DFT-LDA gives a neutral As vacancy (site 1 of 6) in GaAl2As3 (Cm) (36-atom cell, from the pure elements) (remark: doubtful: it includes the strain energy of another functional's geometry) a formation energy E_f of 4.03 eV.
DFT (PBEsol) gives a (11-20)-oriented surface of AlCu2GaO4 (No. 164) (4.4-Å-thick slab) an EA of 3.84 eV.
DFT (PBE) gives AuBiCuSn (No. 156) a frequency of the lowest Γ-point optical mode (negative values denote imaginary frequencies) of 67.33 cm^-1.
DFT (PBE) gives a (100)-oriented surface of HgMg3O6Zn2 (No. 5) (9.8-Å-thick slab) a valence band maximum below the vacuum level of 5.94 eV.
DFT (PBEsol) gives a (11-20)-oriented surface of Mg3STe2 (No. 164) (8.0-Å-thick slab) a surface energy γ of 0.52 J/m^2.
PBE+D3(BJ) predicts that a neutral O interstitial in HgO (P3221) (under -0.75% of biaxial strain in the (0001) plane, 24-atom cell, Hg-rich) has a formation energy E_f of 1.88 eV.
DFT (PBEsol) gives a (11-20)-oriented surface of BaH6Pb (No. 166) (3.6-Å-thick slab) an EA of 3.57 eV.
DFT (PBEsol) predicts that a (010)-oriented surface of NbO5Ta (No. 11) (7.7-Å-thick slab) has an average nearest-neighbor distance ⟨dNN⟩ of 1.868 Å, a film thickness measured between the outermost atomic centers of 6.277 Å and a shortest interatomic distance of 1.830 Å.
rVV10 gives GaGe2SbTe5 (No. 156) a unit-cell edge length a of 4.276 Å and a length of lattice vector c of 17.02 Å.
PW91 gives a thin (0001)-oriented layer of Cu3Sn (approximately 9 Å thick, with Au on the outermost Sn sites) a work function Φ of 4.79 eV.
DFT (PBE) gives a neutral phosphorus monovacancy (site 1 of 4) in Al5AsP4 (No. 160) (30-atom supercell, elemental reference states) a formation energy E_f of 4.09 eV.
r2SCAN meta-GGA gives TaNbC2 (C2/m) a D(E) averaged from about 0.4 eV below to about 0.4 eV above EF of 0.313 states/eV per atom.
DFT (PBEsol) gives silver monohydride (No. 156) a unit-cell edge length a of 3.150 Å and a length of lattice vector c of 5.057 Å.
EAM (force field) gives Ni2Cu3 (Immm) a B0 of 151 GPa.
DFT (PBEsol) predicts that a thin (11-20)-oriented layer of molybdenum monocarbide (approximately 7 Å thick, with Ge on the outermost C sites) has a D(E) averaged from about 0.2 eV below to about 0.2 eV above EF of 0.611 states/eV per atom.
BLYP gives a thin (100)-oriented layer of hafnium(IV) oxide (thickness t ≈ 7 Å) an EA of 1.95 eV.
DFT (PBE) predicts that antimony at the nickel position in dinickel orthosilicate (No. 227) (1 in every 8 substituted) has an energy of substitution of 1.43 eV.
HSE06 hybrid DFT predicts that a (001)-oriented surface of indium monoiodide (No. 63) (7.0-Å-thick slab) has a valence band maximum below the vacuum level of 5.57 eV.
DFT-LDA gives a (010)-oriented surface of dicadmium stannate (No. 55) (14.9-Å-thick slab) (remark: doubtful: it includes the strain energy of another functional's geometry) a surface energy γ of 1.13 J/m^2.
r2SCAN meta-GGA predicts that the (110) surface of B11 TiAg (P4/nmm) (8.1 Å film) (remark: doubtful: it includes the strain energy of another functional's geometry) has a surface energy γ of 1.80 J/m^2.
DFT (PBE) gives lithium at the beryllium position in BeSeTeZn (No. 156) (1 in every 9 substituted) a unit-cell edge length a of 4.024 Å, a length of lattice vector c of 6.665 Å, an average distance from the dopant site to its 4 nearest neighbors of 2.588 Å and a volume change per atom of 1.179 %.
RPBE+D3(BJ) predicts that a (11-20)-oriented surface of HgTe2Zn (No. 156) (8.9-Å-thick slab) has a valence band maximum below the vacuum level of 5.10 eV.
DFT (PBEsol) gives selenium at the chlorine position (site 2 of 4) in potassium tetrachloridoferrate(III) (No. 14) (1 in every 16 substituted) an energy of substitution of 2.25 eV.
DFT (PBEsol) gives Sn substituting for In in a sheet of InTe (1 in 18) an energy of substitution of 0.97 eV.
DFT (PBE) gives PtSnTe4 (No. 12) (remark: doubtful: it includes the strain energy of another functional's geometry) a formation energy per atom of -0.19 eV per atom.
DFT (PBEsol) predicts that vanadium at the niobium position in MoNbRu2 (No. 123) (1 in every 8 substituted) has an energy of substitution of 0.02 eV.
DFT (PBE) predicts that a (11-20)-oriented surface of Cd2SeTe (No. 156) (9.1-Å-thick slab) has a valence band maximum below the vacuum level of 5.59 eV.
DFT (PBE) predicts that ScFeO3 (R32) (remark: not the ground state) has a unit-cell edge length a of 5.245 Å and a length of lattice vector c of 14.20 Å.
r2SCAN+rVV10 predicts that a neutral Se vacancy (site 2 of 2) in Mo2S2SeTe (P3m1) (36-atom cell, from the pure elements) has a formation energy E_f of 3.13 eV.
DFT (PBEsol) gives a (110)-oriented surface of zincblende indium mononitride (10.6-Å-thick slab) an EA of 4.86 eV. As measured, InN (P63mc) has an electron affinity of 5.7 eV.
DFT (PBEsol) predicts that O8SiSn3 (No. 3) has an average nearest-neighbor distance around Sn (CN = 6) of 2.069 Å and an average nearest-neighbor distance around Si (CN = 6) of 1.831 Å.
MACE-MPA-0 (machine-learned potential) predicts that a (11-20)-oriented surface of N2TiW (No. 187) (5.7-Å-thick slab) has a surface energy γ of 2.07 J/m^2.